## H interstitial near the amorphous Al2O3/amorphous SiO2 interface, distance to interface 1 = 1.5 Å, in a-Al2O3, CN(O) = 1 at q = +1, CN(Al) = 2 at q = -1
r²SCAN results
remark: one site in one model; one charge is only metastable; the H stays a proton, with its electrons on the stack's own atoms; its depth differs with its charge; the same calculation in HSE06 missed its lab check
E(+1/0) − E_V, with E_V of amorphous Al2O3: 4.43 eV